Simulation summary

AuCs₂P (Cmcm) was studied in M06, where its calculated bandgap equals 2.1 eV.

Within DFT-PBEsol, a (110) slab of Co₂Fe₃Mn₂ (C2/m) (slab thickness = 11.4 Å) is found to have a mean density of states in a window of roughly ±0.2 eV centred on EF of 1.363 states/eV per atom, an electron spin polarization in an energy window around EF of -2.26 % and a max. atomic spin moment ms of 2.519 μB.

Within DFT-PBEsol, a (001)-oriented slab of Mn₃P (about 9 Å thick, with chromium in place of the outermost manganese) (remark: doubtful) is found to have an electron work function of 4.6 eV.

AgPd₂Se₄ (Fd3̄m) was studied in DFT (r2SCAN), where its unit-cell parameter a equals 10.75 Å.

The point defect Hf_Ta in PtTa₂ (I4/mcm) (substituted fraction x = 1/16) was studied in DFT-PBEsol, where its energy of substitution equals -0.4 eV.

Within r2SCAN-L, GaInS₂ (C2/c) is found to have a direction-averaged hole mass mh (harmonic mean) of 0.617 m_0.

Within PET-OMAD-S (machine-learned potential), the point defect Sn_Ga (site 6 of 6) in Ga₃PAsSb (Pm) (substituted fraction x = 1/12) is found to have an energy of substitution of 0.8 eV.

Within DFT-PBEsol, the point defect Ni_Pt in L10 PtCo (substituted fraction x = 1/16) is found to have a unit-cell parameter a of 2.647 Å, a cell length c of 3.659 Å, an average nearest-neighbor distance at the 12-coordinate dopant site of 2.582 Å and a ΔV/V (per-atom volumes) of -1.098 %.

Within MS-B86bl, the point defect Ga_B in Zn₂Ni₃B (C2/m) (substituted fraction x = 1/6) is found to have a mean density of states in a window of roughly ±0.4 eV centred on EF of 0.414 states/eV per atom.

The neutral point defect Liᵢ in Bi₃CuO₆ (P2/m) (supercell size: 40 atoms) was studied in mBJ (remark: doubtful), where its calculated maximum gap around the Fermi energy equals 1.134 eV.

Within MACE-MPA-0 (machine-learned potential), GaNiPdBa (R3m) is found to have a bulk modulus B0 of 50 GPa.

The point defect Si_C in Rh₂La₃C₂N₃ (I4/mmm) (substituted fraction x = 1/10) was studied in DFT (r2SCAN), where its mean density of states in a window of roughly ±0.4 eV centred on EF equals 0.266 states/eV per atom.

A (001)-oriented slab of MoTi₂Ge₂Si₄ (approximately 13 Å thick, indexed in the ordered unit cell, with Ni on the outermost Si sites) was studied in HSEsol, where its electron work function equals 4.3 eV.

Within PET-OMat-S (machine-learned potential), the neutral point defect Mn_Sc in Pt₂MnSc (P4/mmm) (32-atom supercell, referenced to the pure elements) is found to have a formation energy E_f of 1.9 eV.

Within DFT (r2SCAN), a (100) slab of AgRbO₂ (C2/c) (slab thickness = 16.3 Å) is found to have an ionisation energy of 5.3 eV.

Within hybrid DFT (HSE06), Cu₂SrB₂O₆ (I4/mcm) (remark: not the ground state; doubtful) is found to have a calculated maximum gap around the Fermi energy of 3.356 eV.

SnInO₃ (P3̄1m) was studied in DFT-PBEsol, where its V/N equals 17 Å3/atom.

PdY₂Ge₂ (P4/mbm) was studied in PET-MAD-S 1.6 (machine-learned potential), where its formation enthalpy equals -1.0 eV atom⁻¹.

Cd₄TeS₂Se (Cm) was studied in DFT (r2SCAN), where its formation enthalpy equals -0.7 eV atom⁻¹.

Within DFT-PBEsol, the neutral point defect Va_Cl in a sheet of palladium(II) chloride (Pd-rich limit, 36-atom supercell) is found to have a formation energy E_f of 1.5 eV.

The point defect Pb_Sn in SnSbAs₂ (R3m) (substituted fraction x = 1/7) was studied in rVV10, where its mean density of states in a window of roughly ±0.4 eV centred on EF equals 0.475 states/eV per atom.

Al substituting for Hg (next to 1 Cl and 1 P) in Hg2PCl2 (C2/m) (1 in 12) was studied in r2SCAN+D4 (remark: doubtful: it includes the strain energy of another functional's geometry), where its energy of substitution equals -1.7 eV.

Within optB88-vdW, Pb₄Au₂Sr₃ (C2/m) (remark: doubtful: this method may have relaxed the cell to another structure than the given one) is found to have a V/N of 32 Å3/atom.

Within DFT (LDA), GaAl2C (P63/mmc) (remark: doubtful: it includes the strain energy of another functional's geometry) is found to have a formation enthalpy of 0.0 eV atom⁻¹.

Within rev-vdW-DF2, a (010) slab of AgPtY (Cmcm) (slab thickness = 19.0 Å) (remark: doubtful: it includes the strain energy of another functional's geometry) is found to have a surface energy σ of 1.7 J/m^2.

Within DFT (r2SCAN), Bi substituting for As (site 4 of 5) in Ga7AlP3As5 (Cm) (1 in 10) is found to have a calculated maximum gap around the Fermi energy of 0.973 eV and a calculated energy of the lowest unoccupied state relative to the highest occupied state of 0.973 eV.

Within HSE03, Ni₂TbGe₂ (I4/mmm) is found to have a mean density of states in a window of roughly ±0.2 eV centred on EF of 1.214 states/eV per atom, an electron spin polarization in an energy window around EF of -63.87 % and a max. atomic spin moment ms of 6.096 μB.

Within r2SCAN+SOC, the neutral point defect Y_La (next to 8 La and 4 Y) in YLa₂Mg (P4mm) (supercell size: 32 atoms) is found to have a mean density of states in a window of roughly ±0.4 eV centred on EF of 1.255 states/eV per atom.

The point defect Ge_Al in AlFeLa₂O₆ (C2/m) (substituted fraction x = 1/4) was studied in DFT (r2SCAN) (remark: not the ground state), where its unit-cell parameter a equals 9.457 Å, its length of lattice vector b equals 5.476 Å, its cell length c equals 5.529 Å, its average nearest-neighbor distance at the 6-coordinate dopant site equals 1.889 Å and its ΔV/V (per-atom volumes) equals 0.859 %.

Within PBEsol+DMFT, the point defect Ta_Sc in monoclinic wolframite scandium niobate (substituted fraction x = 1/4) is found to have a largest persistent d-electron local moment in the paramagnet of 0.847 μB and a maximum equal-time d-shell moment of 1.498 μB.

Within HISS, a (010) slab of Cu₂Au₄Ba₃ (C2/m) (slab thickness = 9.2 Å) is found to have a mean density of states in a window of roughly ±0.2 eV centred on EF of 0.286 states/eV per atom.

A (100) slab of CoHfGe (Pnma) (slab thickness = 6.4 Å) was studied in DFT-PBEsol, where its mean density of states in a window of roughly ±0.2 eV centred on EF equals 0.736 states/eV per atom.